formula, symmetry, case, theory, remark, result
Al3Ti, I4/mmm, "Al on Ti's site, D022 structure", LAK + defect scattering theory, not checked against measurements, direction-averaged residual resistivity per atomic percent in the dilute limit 28.1 μΩ cm per at.%
bare Cu(111), -, "ordered monolayer of the sulfonic acid C18H38O3S (R-SO3H → RSO3* + ½ H2, R = octadecyl)", r2SCAN+rVV10 on rev-vdW-DF2 geometries, this kind of calculation missed its lab check, "surface density that minimises the energy per adsorbed molecule (3.64, 4.55 and 5.21 compared) 4.55 molecules/nm²"
bare Mo(110) versus amorphous SiO2 with 4.1 Si-CH3 per nm², -, "initial uptake of MoCl5 after the inhibitor (dimethylamino)trimethylsilane (100 Pa; a layer with a one-molecule gap in each cell wherever it stays), precursor supplied at 10 Pa", transition-state theory on r2SCAN+rVV10 (no better than guessing on published processes), "this method missed its lab check on sticking probabilities; first steps on ideal surfaces, not a film's selectivity; one patch of a glass that a learned potential made; the limits are for a further step that takes 1 s or no time; the slab may have a lower form; this approach missed its lab check on selectivity; uptake on Mo(110) may be too high", lower limit of log10 of the uptake rate on Mo(110) over that on methylated SiO2 (250 °C) 18.3; lower limit of log10 of the uptake rate on Mo(110) over that on methylated SiO2 (400 °C) 15.4; lower limit of log10 of the uptake rate on Mo(110) over that on methylated SiO2 (550 °C) 13.5; upper limit of log10 of the uptake rate on Mo(110) over that on methylated SiO2 (250 °C) 21.9; upper limit of log10 of the uptake rate on Mo(110) over that on methylated SiO2 (400 °C) 18.2; upper limit of log10 of the uptake rate on Mo(110) over that on methylated SiO2 (550 °C) 15.8
2H-MoS2, No. 194, Cr_Mo defect, G0W0@r2SCAN + r2SCAN+rVV10 relaxation energies, less sure for a partly filled d or f shell; not converged with the cell's size; not checked against measurements, E(0/-) - E_VBM 1.20 eV
LuOs3B2, No. 191, r²SCAN geometry, LAK, -, average Fermi velocity 4.99 ×10⁵ m/s
gaseous RuI3⁺, -, "quintet, cation of: ruthenium triiodide", ωB97M-V//ωB97X-D3(BJ), "the singlet is spin-contaminated, so the true gap may differ much; a ground state's spin is unsure", "singlet–quintet electronic energy gap, E(singlet) − E(quintet) 0.20 eV"
Rh, No. 225, "Cl interstitial at the 1/2⟨110⟩ edge dislocation, b = 1/2⟨110⟩, ξ ∥ ⟨112⟩, (111) glide plane, defect repeated periodically every 9.3 Å along the line", PBEsol, -, nearest-neighbor distance of Cl in the bulk 2.13 angstrom; Löwdin atomic charge on Cl (bulk) 0.60 e
the gas-phase dissociation SiCl3(NMe2) → SiCl3 + NMe2, -, -, PBE0-D3(BJ)//ωB97X-D3(BJ), not checked against measurements, D_0 3.94 eV